Formula	Space group	Method	Result
rhombohedral NaErS₂	R3̄m	r²SCAN	formation enthalpy -2.16 eV per atom
monoclinic Li₂Sn₃O₇	C2/m	r2SCAN+rVV10	magnetic moment per atom 0.00 μB/atom
tetragonal Mn₂RuP₂	P4̄m2	r²SCAN	volumetric mass density 6.77 g/cm³; cohesive energy (E_coh) 4.44 eV per atom; N(EF) 0.364 per eV per atom
rhombohedral Bi₂Sb₂Te₃Se₃	R3̄m	r2SCAN+D4	formation enthalpy -0.28 eV per atom